HSE06 gives Sc2InSe (R3m) (on the lattice of Sc2InS) a density of states within about 0.2 eV of the Fermi level of 0.422 states/eV per atom and a mean Fermi velocity of 4.763 10⁵ m/s.

BEEF-vdW predicts that Sr3Ni2O5 (Cmmm) has a density of states within about 0.2 eV of the Fermi level of 0.533 states/eV per atom, a spin polarisation near the Fermi level of -41.54 % and a largest spin moment on one atom of 0.185 μB.

r²SCAN+SOC gives LuIn2 (P6/mmm) a density of states within about 0.2 eV of the Fermi level of 0.378 states/eV per atom and a mean Fermi velocity of 6.484 10⁵ m/s.

HSE06 predicts that HfTiSe2Te2 (P3m1) (at 1.5 GPa) has a density of states within about 0.2 eV of the Fermi level of 0.159 states/eV per atom.

WC gives RhSn (C2/m) a density of states within about 0.2 eV of the Fermi level of 0.274 states/eV per atom and a mean Fermi velocity of 4.377 10⁵ m/s.

LDA gives LaPt2Si2 (I4/mmm) a density of states within about 0.2 eV of the Fermi level of 0.625 states/eV per atom.

r2SCAN gives In4GaAs3P2 (Imm2) a density of states within about 0.2 eV of the Fermi level of 0.525 states/eV per atom.

mBEEF predicts that Pd2B (I4/mcm) has a density of states within about 0.2 eV of the Fermi level of 0.355 states/eV per atom.

TM predicts that BaSrMg2In6 (C222) (-1.5% biaxial strain in the (001) plane) has a density of states within about 0.2 eV of the Fermi level of 0.310 states/eV per atom.

PBEsol gives CoIrCuZn (F-43m) a density of states within about 0.2 eV of the Fermi level of 0.700 states/eV per atom, a mean Fermi velocity of 3.199 10⁵ m/s, a spin polarisation near the Fermi level of -55.84 % and a largest spin moment on one atom of 1.681 μB.

r2SCAN gives Pt5InGe (P4/mmm) (+0.75% biaxial strain in the (001) plane) a density of states within about 0.2 eV of the Fermi level of 0.463 states/eV per atom, an energy relative to the unstrained cell of 1.629 meV/atom and a mean in-plane stress, positive in tension of 2.021 GPa.

r2SCAN predicts that Ta5V2 (R-3m) has a density of states within about 0.2 eV of the Fermi level of 1.440 states/eV per atom.

optB88-vdW gives Au2GaSn2 (Cmc21) (+2.4% uniaxial strain along [010]) a density of states within about 0.2 eV of the Fermi level of 0.263 states/eV per atom.

r2SCAN predicts that Sn3Ge (I-42d) has a density of states within about 0.2 eV of the Fermi level of 0.480 states/eV per atom.

LDA predicts that Ba4Ga3Pb (Pmm2) (on the lattice of Ba4Ga3Ge) has a density of states within about 0.2 eV of the Fermi level of 1.067 states/eV per atom.

HSE06 predicts that CaLaRu4Ge4 (P4/mmm) (on the lattice of CaLaCo4Ge4) has a density of states within about 0.2 eV of the Fermi level of 0.517 states/eV per atom.